Simulation summary

zinc blende SiC, point defect Co_{Si}, 3C polytype, charge 0, spin 1/2, about Cs symmetry, nucleus: Si with 4 C at 1.88 to 1.90 Å, 3.08 Å from the atom with the most spin, mean of 2 alike, the higher in isotropic coupling's size of 2 such by DD-PBE0 on HSE06 geometries (remark: the isotropic part lacks core polarization) -> Fermi-contact hyperfine coupling a for silicon-29 -8.29 MHz, axial component b of the ²⁹Si hyperfine tensor (A∥ = a + 2b) -0.55 MHz